At the transition-state theory with Eckart tunneling on PW6B95-D3(BJ)//ωB97X-D3(BJ) level, the protonolysis reaction MoO2I2(g) + HCl(g) → MoO2ClI(g) + HI(g) (remark: the same calculation in ωB97M-V missed its lab check on rates) shows a log10 k_HPL at 100 °C (k in cm³/molecule/s) of -21.7, a log10 k_HPL at 200 °C (k in cm³/molecule/s) of -19.9, a log10 k_HPL at 300 °C (k in cm³/molecule/s) of -18.7 and a log10 k_HPL at 400 °C (k in cm³/molecule/s) of -17.8.
At the PBEsol ΔSCF on r2SCAN+rVV10 geometries level, a C atom (in a molecule with no bond to the surface; bonded to 3 H and O) of intact adsorbed Hf(MeCp)2Me(OMe) on α-cristobalite SiO2(101) surface with 4.9 single silanol groups per nm² (0.61 nm⁻² coverage) (remark: not checked against measurements) shows a core-level C 1s binding-energy shift (relative to C bonded to 3 H and O in gaseous Hf(MeCp)2Me(OMe)) of -0.20 eV.
At the PBE0-D3(BJ)//ωB97X-D3(BJ) level, the gas-phase dissociative ionization e⁻ + BH3(thf) → BH2(thf) + H⁺ + 2 e⁻ (thf: tetrahydrofuran) (remark: not checked against measurements) shows a thermodynamic threshold energy at 0 K of 17.77 eV.
At the ωB97M-V//ωB97X-D3(BJ) level, the gas-phase dissociation ZnHMe⁺ → ZnH + CH3⁺ (remark: not checked against measurements) shows a reaction energy for dissociation at 0 K of 3.39 eV.
At the r2SCAN on r2SCAN+rVV10 geometries level, a free-standing (001) film of 6 cation layers cut from polar orthorhombic (Pca21) HfO2 (polar axis c, with 1 × (O²⁻ added on the positive face and O²⁻ taken off on the negative face) per 26 Å² cell, faces named by its polarization as cut) (remark: not checked against measurements; the film left that phase as it relaxed, and what it became depends on the search; rough, as the bare film leaves this phase) shows an energy change relative to the bare film per pair of surface charges added (negative = favorable) of -0.001 eV.
According to transition-state theory on rev-vdW-DF2//r2SCAN+rVV10, (cyclopentadienyl)tris(dimethylamido)hafnium adsorbed on a full inhibitor layer of butanoic acid (bound by nPrCOOH → C4H7O2* + ½ H2; 6.3 per nm²), less one molecule per cell, on bare (0001) face of ruthenium (1.57 nm² slab cell, gas phase at 10 Pa) (remark: not checked against measurements; with estimated vibrations) has a log10 of the equilibrium fractional coverage by the intact molecule at 250 °C, ignoring reactions of -11.2.
According to RPBE//r2SCAN+rVV10, the reaction SiMe3(OMe) → C4H11OSi* + H* (by C-H scission; SiMe3(OMe) = methoxytrimethylsilane) on bare (111) face of copper (simulation cell cross-section 0.88 nm²) (remark: r2SCAN+rVV10 missed its lab check on barriers) has an activation barrier from the adsorbed state of 1.63 eV and an apparent barrier (transition state vs. separated reactants) of 2.23 eV.
According to RPBE//r2SCAN+rVV10, the reaction GeCl2(g) + Cl* → GeCl3* (insertion in a surface bond) at a surface Si atom on chlorine-terminated Si(111) surface (slab area 1.15 nm² per cell) (remark: not checked against measurements) has a reactant adsorption energy (negative if bound) of 0.14 eV and a product energy relative to the isolated reactants of 1.45 eV.
At the binary-encounter-Bethe (BEB) theory on Hartree-Fock orbitals with an ωB97M-V threshold level, gaseous TaCl2I (name: dichloroiodotantalum) (remark: not checked against measurements; Hartree-Fock's electronic state may differ from DFT's; a ground state's spin is unsure) shows a total electron ionization cross section at 8 eV of 0.0469 Å², a total electron ionization cross section at 10 eV of 0.312 Å², a total electron ionization cross section at 12 eV of 1.06 Å², a total electron ionization cross section at 15 eV of 3.21 Å², a total electron ionization cross section at 20 eV of 7.24 Å² and a total electron ionization cross section at 30 eV of 11.9 Å².
At the r2SCAN+rVV10 level, an unsupported (011) nanosheet comprising 8 cationic layers of orthorhombic Pca21-Hf0.5Zr0.5O2 (Ps along c, interleaved Hf and Zr atomic layers, each surface carrying 1 H2O and the positive one donating 1 H⁺ to the negative one, counts per 37 Å² cell) (remark: not checked against measurements; sensitive to the arrangement of H; the k-mesh can miss a band edge) shows an ionization potential E_vac − E_VBM at the positively polarized surface of 7.03 eV, an IP on the negative side of the polarization of 6.77 eV, an EA (positive polar face) of 2.82 eV, an E_vac − E_CBM at the negative polar face of 2.56 eV and a calculated VBM–CBM gap (counting any surface states) of 4.21 eV.
According to r2SCAN + Kubo-Greenwood on PBEsol geometries, a-Os2Al3 (generated by the melt-quench method, ionic motion neglected) (remark: this method missed its lab check on glasses; the true value may be far higher, owing to localization; a learned potential made the glass) has a residual electrical resistivity ρ_res of 319 micro-ohm cm.
According to RPBE-D3//r2SCAN+rVV10, O3(ads) on Si0.5Ge0.5(100)-(2×1)-H, with two H per dimer, one on each atom (non-dissociative adsorption, θ = 0.82 nm⁻²) (remark: not checked against measurements; one random arrangement of the alloy; at best metastable, as a reacted form is lower in r2SCAN+rVV10; a bond of the surface opens) has a binding energy to the surface (negative if bound) of -2.45 eV.